| Crystal | Case | Theory | Remark | Result |
|---|---|---|---|---|
| hydroxylated (101) surface of α-cristobalite SiO2, 4.9 OH nm⁻², all single silanols | reaction O-Co(C5H5)* + iPrOH → O-Co(OiPr)* + CpH (co-reactant's ligand exchange; following O-H* + CoCp2 → O-Co(C5H5)* + CpH; the grafted Co is bonded to one O and one OH of the surface), surface cell area 1.63 nm² | transition-state theory on r2SCAN+rVV10 | this method missed its lab check on barriers; a second program differs on some of this step's energies; the products lie above the transition state; the reference surface isn't in its lowest form; the reference surface relaxed to a lower form | log10(k/s⁻¹) from the adsorbed state at 100 °C -0.5; log10(k/s⁻¹) from the adsorbed state at 200 °C 2.1; log10(k/s⁻¹) from the adsorbed state at 300 °C 3.8; log10(k/s⁻¹) from the adsorbed state at 400 °C 5.1 |
| zinc blende ZnO doped with Ce on 4.17% of cation sites, charge-compensated by cation vacancies on 4.17% of cation sites | zero stress, one Zn44Ce2O48 special quasirandom structure (SQS) | HSE06 on r2SCAN+rVV10 geometries | this method missed its lab check | calculated Eg (counting any defect levels) 2.61 eV |
| La2Si2O7 in the amorphous state | reaction La-O + HBr → La-Br + H-O of one molecule with one La-O bond, at one 2.64 Å bond selected for low product energy, attacked La coordinated by 9 O, leaving O by 3 La, La–O–La angles of 95° and 138° to the breaking bond | r2SCAN+rVV10 | a learned potential made the glass; other bonds change too; the molecule falls apart with no barrier; the attacked bond doesn't fully break | ZPE-corrected minus uncorrected reaction energy (both measured from the free gas and the empty glass) 0.16 eV |
| m-phase Hf0.5Zr0.5O2 (P21/c) containing calcium at 6.25% and tantalum at 12.5% of all cations | zero stress, one Hf13Zr13Ta4Ca2O64 special quasirandom structure (SQS) | PBEsol | not checked against measurements | ε∞ (mean) 5.16 |